compound & method & most stable charge with Fermi level in mid gap [e] & highest stable charge [e] & lowest stable charge [e] \\
\hline
magnesium adatom on a free-standing trigonal-prismatic (2H) WSe$_2$ monolayer & dielectric-dependent range-separated hybrid r2SCAN & 0.00 & 1 & 0.00 \\